We ran PBE0 on RuAsSb (Pmn21) and found that its theoretical smallest direct gap is 1.715 eV.